DFT results

| Crystal | Symmetry | Case | Method | Remark | Result |
|---|---|---|---|---|---|
| tetragonal GaZnPdPt | P4mm | - | PBEsol | - | mean atomic volume 14 Å^3/atom |
| monoclinic Pt$_{2}$ZrSe$_{6}$ | C2/m | - | PBE0 | - | calculated band gap E$_{g}$ 1.6 eV |
| Au2Pt7 | P-31m | - | MACE-MPA-0 (machine-learned potential) | - | enthalpy of formation 0.0 eV per atom |
| monoclinic MoSeTe | Cm | (100) plane strained biaxially by -1.5% | rev-vdW-DF2 | - | mean atomic volume 22 Å^3/atom |
| Ga2F3 | C2/m | at 16 GPa | HSE06 | - | mean atomic volume 12 Å^3/atom |
| triclinic GaYI$_{2}$Cl$_{2}$ | P-1 | +2% equibiaxial strain in (001), other strain components zero | r2SCAN | - | calculated E$_{g}$ (direct) 2.140 eV |
| rhombohedral Al$_{2}$In$_{2}$P$_{3}$Sb | R3m | -3% equibiaxial strain in (11-20), other strain components zero | r2SCAN | - | nearest-neighbor distance averaged over all atoms 2.423 angstrom; shortest P–neighbor distance in the first coordination shell 2.311 angstrom; longest center-to-vertex distance in the P coordination polyhedron 2.515 angstrom |
| TiNiAl | P63/mmc | on the lattice of TiPdAl | r2SCAN | doubtful | second-order elastic constant C$_{11}$ 145.4 GPa; second-order elastic constant C$_{12}$ 43.44 GPa; second-order elastic constant C$_{13}$ 113.4 GPa; second-order elastic constant C$_{33}$ 37.13 GPa; second-order elastic constant C$_{44}$ 25.85 GPa |
| AlCu6 | C2/m | - | r2SCAN | doubtful: it includes the strain energy of another functional's geometry | enthalpy of formation -0.1 eV per atom |
| monoclinic Zn$_{3}$Cd$_{2}$MgTe$_{6}$ | Cm | (010) plane strained biaxially by -0.75% | HSE06 | - | calculated band gap E$_{g}$ 1.9 eV |
| orthorhombic NiCo$_{6}$Ti$_{5}$ | Immm | - | r2SCAN | - | mean atomic volume 12 Å^3/atom |
| monoclinic TiBaS$_{4}$ | C2/c | - | HSE06 | - | calculated E$_{g}$ (direct) 2.496 eV |